Simulation summary

carborundum (space group P6_3mc), nitrogen substituting for carbon at a double Shockley-type stacking fault on (0001), (6,2) in Zhdanov notation,, 4H host, Zhdanov sequence running toward the Si-terminated surface, +1 charge state, energy zero at its bulk hexagonal site on the polar SF's lower-energy side / PBEsol on rescaled r2SCAN geometries (VASP) (remark: not checked against measurements; uncertain by about 0.01 eV from the potential step across the fault) / site energy (0.9 Å from the fault's middle towards the cation face, in cubic stacking) 0.153 eV / site energy (1.6 Å from the fault's middle towards the anion face, in cubic stacking) 0.092 eV / site energy (4.1 Å from the fault's middle towards the anion face, in cubic stacking) 0.039 eV
Y2Pd2In (space group P4/mbm), r2SCAN-relaxed structure / LAK + Boltzmann transport with a constant mean free path (remark: the same calculation in r2SCAN missed its lab check) / apparent carrier density from the size of the mean Hall coefficient at 295 K 5.13 ×10²² cm⁻³ / Hall mobility at 295 K per nm of mean free path 0.577 cm²/(V s)